According to r2SCAN+rVV10//rev-vdW-DF2, Ir(hfac)(CO)2 adsorbed on Ir(211) precovered with 7.7 O per nm² (1.82 nm² cell, hfac: hexafluoroacetylacetonate) (remark: the same calculation in rev-vdW-DF2 missed its lab check on clean surfaces) has an adsorption energy (negative values indicate binding) of -2.01 eV. According to r2SCAN+rVV10, rock salt AlN with C on 4.17% of the anion sites and O on 4.17% of the anion sites (relaxed lattice, Al48C2N44O2 simulation cell) (remark: this method missed its lab check) has an energy relative to the wurtzite-type (B4) structure of 292.5 meV per formula unit. According to a mean-field microkinetic model on optB88-vdW//rev-vdW-DF2 (worse than guessing on published processes), the thermal Cp2Co + O2 ALD process for Co on the Co(0001) surface (doses: 10 Pa for 2 s then 100 Pa for 10 s, with 5 s purges) (remark: this model missed its lab check; the growth of metal is probably false, as such processes give oxides; the model has no sink for the precursor's carbon, so any that stays limits growth) has an onset temperature of the ALD window in a scan from 50 to 400 °C of 325 °C. At the r2SCAN meta-GGA level, Mg-Hf co-doped wurtzite Al0.75Sc0.25N with 4.17% Mg and 4.17% Hf on the cation sites (cell relaxed to zero stress, single Al32Sc12Hf2Mg2N48 SQS, all units switched together via the layered hexagonal phase) (remark: not checked against measurements) shows a polarization switching barrier of 96.4 meV per formula unit, an energy difference between the reversed and initial states at fixed dopant positions of 11.5 meV per formula unit and a spontaneous polarization P_s (half the switched charge along c) of 112.3 μC/cm2. At the r2SCAN meta-GGA level, a Zn atom (bonded to 4 O and 1 H; to 4 O without the defect; 1.73 Å from the defect) at an O vacancy with one H 2.2 Å away (charge -1; as H on metal; the missing O was bonded to 2 Ga and 2 Zn; the metals nearest to the vacant site are Ga at 1.4 Å, Ga at 1.6 Å, Zn at 2.1 Å, Zn at 2.6 Å and Zn at 2.7 Å) in amorphous Ga-Zn oxide (Ga:Zn = 1:1) (remark: not checked against measurements; a learned potential made the glass; metals trap two of the electrons; without the cell's charged background, about 0.2 eV higher per unit of positive charge; with the core hole its sign may differ) shows a Zn 1s binding energy shift in the initial-state approximation, relative to the Zn mean in the pristine film of 0.08 eV and a Zn 1s binding energy shift in the initial-state approximation, relative to the same atom without the defect of -0.14 eV. According to RPBE//r2SCAN+rVV10, the removal of one surface atom as WBr4(g) on initially unpassivated tungsten (110) surface with bromine adsorbed to an areal density of 7.1 atoms/nm² (simulation cell with a 0.85 nm² cross-section parallel to the surface) (remark: not checked against measurements; an upper bound) has an energy of removal at the most favourable site found, using surface ligands where any are needed of 6.68 eV. According to LAK on r2SCAN geometries, an O atom (bonded to 3 In; to 4 In without the defect; 2.60 Å from the defect) at two interstitial H from a split H2 (charge 0; as one H on metal and a hydroxyl; the metals nearest to either H are In at 1.7 Å, In at 2.7 Å, In at 2.8 Å, In at 2.9 Å and In at 3.2 Å) in In2O3 in the amorphous phase (remark: such values missed their lab check; a learned potential made the glass; includes a lasting rearrangement of the glass) has a ¹⁷O quadrupolar coupling constant C_Q of -2.89 MHz. According to HSE06 hybrid DFT, a beryllium-on-aluminum substitution neighboring a beryllium-on-aluminum substitution in AlAs (aluminum arsenide) (most favourable atomic arrangement for each defect charge) (remark: the pair may not be bound; a charge isn't stable at this strain; not checked against measurements) has an ε(-1/-2) − E_VBM at +2% (001) biaxial strain, lowest-energy orientation of 0.339 eV.